Simulation summary

Q: What does PBE+D3(BJ) give for a sheet of WSeTe (two layers, turned 180°, Te over W)?
A: The interlayer binding energy of the bilayer is 0.600 J/m^2.

Q: What does DFT (PBE) give for PtAu (space group Cmme) (superlattice, 4/4 stacking)?
A: The electronic DOS in a window of about ±0.4 eV centered on the Fermi energy is 0.752 states/eV per atom.